First-principles data

[rev-vdW-DF2] Ge7SiC8 in P3m1, No. 156: E_form = 0.66 eV per atom